Calculated properties

Task: estimate the HSE03 result for ZrNb3C4 [Cmmm].
Answer: near-Fermi-level density of states (DOS, window half-width ≈ 0.2 eV) 0.296 states/eV per atom

Q: What does DFT (r2SCAN) give for GaAgMg₂Se₄ [I4̄2m] (remark: without LO-TO splitting)?
A: The highest optical phonon frequency at Γ is 282 cm-1.

Task: estimate the DFT-PBEsol result for CuInSb₂ [P2/m] (keeping the InAuSb₂ lattice).
Answer: mean distance to the closest neighbouring atom 2.711 Å and ⟨dNN⟩ (Cu site, 6-fold coordination) 2.734 Å

Task: estimate the hybrid DFT (HSE06) result for TiRh3 [Pm-3m] (+3% uniaxial strain along [111]) (remark: without LO-TO splitting).
Answer: highest optical phonon frequency at Γ 247 cm-1

Q: What does PET-OMat-S+D3(BJ) (machine-learned potential) give for Al4P2AsSb [Amm2] (-0.75% biaxial strain in the (001) plane)?
A: The strain energy per atom is 0.801 meV per atom and the average in-plane normal stress (+ tensile, − compressive) is -0.753 GPa.

Q: What does hybrid DFT (HSE06) give for Mg2LaNbO6 [I4/m]?
A: The effective mass of electrons is 0.36 m_e.

Task: estimate the rVV10 result for ordered Sn₀.₅Si₀.₅S₀.₅Se₁.₅ [P3m1].
Answer: lowest zone-center optical phonon frequency (negative if imaginary) 26.67 cm-1

Q: What does PET-OMat-S (machine-learned potential) give for ordered In₀.₄Ga₀.₄Al₀.₂Sb [R3m] (remark: without LO-TO splitting)?
A: The highest optical phonon frequency at Γ is 302 cm-1.

Q: What does hybrid DFT (HSE06) give for Nb₂Li₄TlKS₈ [Pm]?
A: The calculated direct band gap is 3.470 eV and the hole effective mass (harmonic mean over directions) is 1.682 m_e.

Q: What does SCAN give for AlLi₂Ca₃ [P4/mmm]?
A: The near-Fermi-level density of states (DOS, window half-width ≈ 0.2 eV) is 0.688 states/eV per atom.

Task: estimate the rSCAN result for Rh₂Ru [I4/mmm].
Answer: near-Fermi-level density of states (DOS, window half-width ≈ 0.2 eV) 0.969 states/eV per atom and average electron speed at the Fermi level 5.455 10⁵ m/s

Task: estimate the DFT (r2SCAN) result for AlAg₂Sr [R3̄m].
Answer: mass per unit volume 5.556 g/cm³, mean distance to the closest neighbouring atom 2.825 Å, unit-cell parameter a 4.583 Å, cell parameter along the c axis 16.28 Å and ⟨dNN⟩ (Ag site, 6-fold coordination) 2.763 Å

Task: estimate the HSE06+BSE result for chalcopyrite AlAgS₂ (+2% strain applied along the [001] axis).
Answer: refractive index at 589 nm including excitonic effects 2.518
Experimentally, unstrained AlAgS2 (chalcopyrite, I-42d) has a refractive index of 2.3.

Q: What does r2SCAN+rVV10 give for ordered Mg₀.₄Hg₀.₄Zn₀.₂S [R3m]?
A: The calculated direct band gap is 0.885 eV.

Q: What does r2SCAN+rVV10 give for hexagonal SnFe₃ (+1% strain applied along the [11̄00] axis)?
A: The near-Fermi-level density of states (DOS, window half-width ≈ 0.2 eV) is 0.542 states/eV per atom, the spin polarisation in the vicinity of the Fermi level is -32.24 %, the maximum local spin moment is 2.782 Bohr magnetons, the strain energy per atom is 0.726 meV per atom and the uniaxial stress (+ tensile, − compressive) is 1.560 GPa.
As measured, unstrained SnFe3 (D0_19, P63/mmc) has an ordered moment of 2.27 μB (for Fe, 77 K).

Task: estimate the DFT-PBEsol result for ZrTi2Ni3Si3 [P3m1] (+3% biaxial strain in the (0001) plane) (remark: doubtful).
Answer: average high-frequency dielectric constant 21.72 and orientationally averaged refractive index in the long-wavelength limit 4.660